DFT results

When interstitial O at the asymmetric 53° grain boundary (12 -10 -2 3)/(-4 -6 10 13) in hcp Ru (site ranked 30 of 161 from the most stable by a learned potential, 0.77 solute atoms per nm²) is calculated with PBEsol + Landauer transport (remark: the same calculation in r2SCAN missed its lab check on pure metals' clean boundaries), the ΔRA relative to the clean boundary is 0.028 fΩ m², the RA product is 0.816 fΩ m², the mean reflection probability, electrons incident from (12 -10 -2 3) grain is 52.7 %, the mean reflection probability, electrons incident from (-4 -6 10 13) grain is 59.8 % and the area-normalized Landauer conductance is 0.6899 ×10¹⁵ S/m².
When the reaction CH3NH* → CH3* + NH* on Al/Ir-terminated IrAl(110) is calculated with harmonic transition-state theory on r2SCAN+rVV10//rev-vdW-DF2 (remark: the same calculation in rev-vdW-DF2 missed its lab check on barriers; a lower path, on which other bonds change too, may exist), the log10 of the forward rate constant in s⁻¹ at 200 °C is -7.0, the log10 of the forward rate constant in s⁻¹ at 300 °C is -3.3, the log10 of the forward rate constant in s⁻¹ at 400 °C is -0.7 and the log10 of the reverse reaction rate per site in s⁻¹ at unit coverages and 300 °C is -6.5.
When β-Ga2O3:Si (C2/m, [Si] = 9.5×10²⁰ cm⁻³, on 2.5% of Ga sites) (charge-neutral periodic doping, site bonded to 4 oxygen atoms, cell fixed to the undoped r2SCAN lattice, no spin-orbit interaction) is calculated with LAK on r2SCAN geometries (remark: not checked against measurements), the Fermi level position above the CBM is 1.015 eV.
We ran rev-vdW-DF2 on an adlayer of CO on the Al termination of RuAl(100) (supercell area of 1.07 nm²) (remark: lies above a mixture of thinner and denser layers in rev-vdW-DF2) and found that its Φ(θ = 1.9 nm⁻²) is 4.05 eV and its average Bader charge per adsorbate at a coverage of 1.9 nm⁻² is -1.49 e.
When wurtzite AlN with Ca on 16.7% of the cation sites and Hf on 16.7% of the cation sites (stress-free, one quasi-random Al32Ca8Hf8N48 cell, uniform polarization reversal through the layered hexagonal structure) is calculated with DFT (r2SCAN) (remark: not checked against measurements), the ΔEsw (switching barrier) is 172.2 meV per formula unit, the E_reversed − E_initial (dopants fixed in place) is -14.2 meV per formula unit and the spontaneous polarization Ps (half the switched charge along c) is 112.3 μC/cm2.
We ran r2SCAN+rVV10 on the reaction C6H4N3* + H2O → benzotriazole + OH* at a full inhibitor layer of benzotriazole (bound by benzotriazole → C6H4N3* + ½ H2; 4.7 per nm²) on bare Cu(111) surface (surface cell area 1.48 nm²) and found that its dTS(H–N) of the bond formed in the reaction is 1.20 Å, its O–H separation at the saddle point for the bond that breaks is 1.28 Å, its N-Cu interatomic distance at the TS geometry (min. of 3 bonds broken in the reaction) is 1.95 Å, its longest nitrogen–copper distance in the transition state among the 3 such bonds broken in the reaction is 2.61 Å, its TS imaginary frequency (lower bound) is 738 cm⁻¹ and its ZPE correction to ETS (reference: separated reactants) is 0.01 eV.
We ran ωB97X-D3(BJ) on gaseous NbCl5(AsH3)⁻ (doublet, anion of: (arsine)pentachloroniobium) and found that its Hirshfeld charge q(Nb) is 0.49 e, its lowest Hirshfeld partial charge on any Cl atom is -0.36 e, its Hirshfeld charge of the most positive chlorine atom is -0.28 e, its Hirshfeld charge on the arsine ligand is 0.10 e, its Hirshfeld spin population on the Nb atom is 0.78 and its lowest Hirshfeld spin population among the chlorine atoms is 0.00.
We ran RPBE ΔSCF on r2SCAN+rVV10 geometries on a surface N atom (bonded to 6 Mo; 2.3 Å below the surface's top heavy atom; one of 8 alike) of pristine β-Mo2N(001) (remark: its lab check passed, but had no case like this) and found that its binding energy of the N 1s photoemission line (zero at the Fermi level, calibrated using one measured line) is 398.37 eV and its N 1s BE shift from the substrate signal is 0.19 eV.
We ran ωB97X-D3(BJ) on gaseous NbH5⁻ (doublet, anion of: niobium pentahydride) and found that its shortest Nb–H bond length (central atom to ligand) is 1.768 Å, its maximum Nb–H distance (central atom to ligand) is 1.842 Å, its H-Nb-H bond angle (min.) is 67 deg and its largest hydrogen–niobium–hydrogen bond angle is 134 deg.
When the 180° domain wall on (010) in polar orthorhombic (Pca21) ZrO2 (with the tetragonal pattern reversed and the polar layers in register, which is locally Pbca, strained across the polar axis by 0% along a and +1.5% along b) is calculated with HSE06 on r2SCAN+rVV10 geometries (remark: not checked against measurements), the domain wall formation energy per unit area is 12.9 mJ/m² and the domain-wall migration barrier for a one-step shift of the whole wall, with O staying in its cation tetrahedron is 451.9 mJ/m².
When solid Al2(C2H7N2)2(Me)4 (C2H7N2 has SMILES CN(C)[NH-]) (molecular crystal, SG P-1, 1 f.u./primitive cell, hypothetical structure modeled on the Ga analog) is calculated with r2SCAN+rVV10//rev-vdW-DF2 (remark: the same calculation in rev-vdW-DF2 missed its lab check on differences between like compounds; melting and decomposition are ignored; a very soft mode may overstate the entropy and pressure), the base-10 logarithm of the vapor pressure in Pa at 25 °C is -0.9, the base-10 logarithm of the vapor pressure in Pa at 75 °C is 1.7, the base-10 logarithm of the vapor pressure in Pa at 125 °C is 3.6 and the T_sub(P_vap = 1 Torr) is 358 K.
When a surface Mg atom (bonded to 5 O, and to F of the adsorbate; level with the adsorbate-free surface's top heavy atom) beside reacted F2 (split into 2 × F (on Mg)) on bare MgO (100) substrate (adsorbed at a surface density of 0.71 × 10¹⁴ per cm²) is calculated with PBEsol ΔSCF on r2SCAN+rVV10 geometries (remark: its lab check passed, but had no case like this; other products may be lower), the Mg 2p3/2 BE shift from the substrate signal is 1.06 eV.
We ran LAK on Ti on Hf's site in a stack of monoclinic HfO2(010) between TiN(001) electrodes (3.3 Å from the electrode's outer plane at interface 1, in the monoclinic HfO2, at a site bonded to 7 O, 9.4×10¹³ per cm²) (remark: one site in one model; includes another atom's leaving its site) and found that its number of electrons transferred from the defect to the electrode (Bader) is -0.16 and its net atomic charge of Ti from Bader analysis is 2.30 e.
We ran HSE06-D3(BJ)//r2SCAN+rVV10 on the reaction Ga(py)2* + 3 F* → Ga vacancy + GaF3(py)2(g) (py = pyridine) at a top Ga atom (originally bonded to 3 F and 2 O) on β-Ga2O3(010) slab with a fluorinated surface holding 11.6 F per nm² (1.37 nm² supercell) (remark: not checked against measurements; a state may be metastable; crowded by its periodic images; the surface is metastable, as it has a lower form) and found that its desorption energy (E_des) of the etch product is 4.02 eV.
We ran r2SCAN+rVV10 on Be,O-codoped wurtzite AlN with 2.08% of the cation sites occupied by Be and 2.08% of the anion sites by O (0 GPa, Al47BeN47O quasirandom supercell, single configuration) and found that its crystal density is 3.269 g/cm^3, its effective polar phonon frequency for E ⊥ c is 675 cm⁻¹ and its ω_eff,∥ of the polar phonons (∥ c) is 623 cm⁻¹.
When the O_i defect in hexagonal lanthanum sesquioxide (P-3m1, trigonal) (charge +1, spin 1/2, about Ci symmetry, nucleus: O with 4 La at 2.38 to 2.41 Å and 1 O at 2.60 Å, 2.6 Å from the atom with the most spin, mean of 2 alike) is calculated with r2SCAN on HSE06 geometries (remark: this charge is never the stable one; in a test radical the isotropic part was over 25% off the all-electron value), the ¹⁷O A_iso is -7.13 MHz and the b(¹⁷O) in A∥ = a + 2b is -7.78 MHz.
When Si on N's site in wurtzite AlN (P63mc) is calculated with hybrid DFT (HSE06) (remark: not checked against measurements), the photoluminescence linewidth at 300 K for recombination of a conduction-band electron with the defect in charge state 0 is 0.58 eV.
We ran ωB97M(2)//PBE0-D3(BJ) on the gas-phase reaction AlMe3 → AlMe2 + Me (remark: not checked against measurements) and found that its bond dissociation enthalpy, ΔH_298 is 351.7 kJ mol⁻¹.
We ran r2SCAN+rVV10 on adsorbed SiH4 on a hydroxylated monoclinic HfO2(-111) slab with 2.3 terminal OH, 2.3 bridging OH and 2.3 H2O per square nanometre (undissociated, 0.76 molecules/nm²) and found that its surface preparation energy (distortion to the adsorption geometry) is 0.03 eV, its deformation energy of the adsorbate is 0.02 eV, its interaction energy between the deformed adsorbate and the deformed surface is -0.43 eV, its nonlocal dispersion contribution to the adsorption energy is -0.21 eV, its change in zero-point energy upon adsorption is 0.05 eV and its highest adsorbate harmonic frequency is 2290 cm⁻¹.
When an added Sn atom in a-InGaZnO4 (charge: +4, configurational average over supercells) is calculated with DFT (r2SCAN) (remark: a learned potential made the glass), the Bader atomic charge of Sn at the TS of the hop is 2.48 e, the net spin moment at the transition state of migration is 0 μ_B, the d_min(Sn–X), X = any atom, migration saddle point is 1.96 Å and the host strain energy at the saddle point of the hop is 9.28 eV.
When a layer of atomically adsorbed iodine on the (110) face of tetragonal MoSi2 terminated by molybdenum and silicon (supercell area of 1.25 nm²) is calculated with r2SCAN+rVV10//rev-vdW-DF2 (remark: not checked against measurements), the average formation energy per adsorbate with respect to I2 gas, 0.8 adsorbates/nm² is -1.86 eV, the average formation energy per adsorbate with respect to I2 gas, 1.6 adsorbates/nm² is -1.85 eV, the average formation energy per adsorbate with respect to I2 gas, 2.4 adsorbates/nm² is -1.84 eV, the average formation energy per adsorbate with respect to I2 gas, 3.2 adsorbates/nm² is -1.85 eV, the average formation energy per adsorbate with respect to I2 gas, 4.0 adsorbates/nm² is -1.85 eV and the average formation energy per adsorbate with respect to I2 gas, 4.8 adsorbates/nm² is -1.85 eV.
When one adsorbed H atom on an Pt(111) substrate is calculated with r2SCAN+rVV10 (remark: the program warned about an electronic state), the nearest-neighbor Pt distance at the lowest-energy site is 1.85 Å, the adsorption height at the most stable site, measured from the clean surface's topmost atom is 0.89 Å, the QTAIM (Bader) charge at the minimum-energy site is -0.06 e, the Hirshfeld spin moment (absolute value) of the adsorbed atom at its global-minimum adsorption site is 0.00 μ_B and the hcp−fcc hollow-site energy difference is 0.076 eV.
When the reaction Hf(OiPr)4 → Hf(OiPr)3* + OiPr* (with further changes of bonds; Hf(OiPr)4 = tetraisopropoxohafnium) on Cu2O(100) with bridging OH at an areal density of 5.6/nm², standing in for copper's native oxide (surface cell area 1.43 nm², p = 10 Pa) is calculated with transition-state theory on optB88-vdW//r2SCAN+rVV10 (remark: r2SCAN+rVV10 missed its lab check on sticking probabilities; a lower path may exist; crowded by its periodic images; includes a rearrangement of the surface; with estimated vibrations), the log10 k_fwd (k_fwd in s⁻¹, adsorbed reactant) at 250 °C is 6.4.
We ran PBEsol on rescaled r2SCAN geometries (VASP) on He occupying an interstitial site at a (111) extrinsic fault in GaAs (gallium monoarsenide) (F-43m, cubic) (0 charge state, referenced to its preferred site in the bulk) (remark: not checked against measurements) and found that its site energy at 0.4 Å from the fault center toward the anion face, next to 4 Ga is 0.010 eV and its defect site energy at a distance of 3.2 Å from the central plane of the fault in the cation-face direction (coordination: 3 Ga, 3 As) is -0.173 eV.
We ran DFT (PBEsol) on Al substituting for Si at the Σ5 (310)[001] symmetric tilt grain boundary in fluorite CoSi2 (one solute atom per 0.89 nm²) (remark: not checked against measurements) and found that its segregation energy at the most stable site, relative to a substitutional site in bulk CoSi2 (negative = favorable segregation) is -0.57 eV.
When CH3 adsorbed on Si-terminated PtSi(011) (axes b < a < c) is calculated with rev-vdW-DF2 (remark: this method missed its lab check on binding energies), the harmonic Gibbs free energy of adsorption at 10 Pa and 200 °C is -1.78 eV, the harmonic Gibbs free energy of adsorption at 10 Pa and 300 °C is -1.55 eV and the harmonic Gibbs free energy of adsorption at 10 Pa and 400 °C is -1.31 eV.
When the Cu_i defect in cubic indium monophosphide (F-43m, cubic) (defect charge of +1) is calculated with DFT (PBEsol), the Cu–P distance to the 3 nearest P neighbors is 2.39 Å, the Cu–In distance to the 3 nearest In neighbors is 2.79 Å, the d(Cu–P) for the 4th nearest P atom is 3.18 Å and the copper–indium separation for the 4th to 6th closest neighbouring indium atoms is 3.39 Å.
When MoCl5* → MoCl4* + Cl* on Mo(110) already carrying 7.1 × 10¹⁴ CH3/cm² (supercell area of 1.12 nm²) is calculated with rev-vdW-DF2 (remark: this method missed its lab check on clean surfaces' barriers; the layer rearranges into a higher form than its reference, and a lower one may exist; the clean surface's value is doubtful), the change in apparent activation energy relative to the clean surface, both measured from the gas phase is 4.68 eV.
When the gas-phase reaction Mn(EtCp)2 + NH3 → Mn(EtCp)(NH2) + EtCpH is calculated with transition-state theory on ωB97M-V//PBE0-D3(BJ) (remark: not checked against measurements; the functionals disagree widely; a ground state's spin is unsure; the products need a change of spin; the barrier from the reactants' complex may be much higher), the log10 of the rate per molecule in s⁻¹ at a co-reactant partial pressure of 100 Pa and 200 °C is -19.8, the log10 of the rate per molecule in s⁻¹ at a co-reactant partial pressure of 100 Pa and 300 °C is -15.9 and the log10 of the rate per molecule in s⁻¹ at a co-reactant partial pressure of 100 Pa and 400 °C is -13.1.
We ran ωB97X-D3(BJ) on gaseous AlCp (name: (cyclopentadienyl)aluminium) and found that its Al(center)–C(ligand) distance is 2.333 Å.
We ran ωB97X-D3(BJ) on the product complex of the gas-phase protolysis Ti(N(CH3)2)4 + CH3OH → Ti(N(CH3)2)3(CH3O) + HN(CH3)2 (calculated as a singlet) and found that its r_Ti–N (bond cleaved in the reaction) is 2.42 Å, its Ti-N Mayer bond order (bond broken by the reaction) is 0.27, its r_H–O (bond cleaved in the reaction) is 2.71 Å, its H-O Mayer bond order (bond broken by the reaction) is 0.00, its d(Ti–O) for the bond formed by the reaction is 1.85 Å and its Mayer bond order of the new Ti–O bond made by the reaction is 0.93.
When the gas-phase reaction Al(CH2CHCH2)I2 → AlI + CH2CHCH2I is calculated with r2SCAN+rVV10//PBE0-D3(BJ) (remark: the same calculation in ωB97M-V missed its lab check on main-group barriers; the saddle lies below the separated products; a bond opens before this saddle, over an unknown barrier), the activation enthalpy ΔH‡ at 298 K, one step is 229.3 kJ mol⁻¹.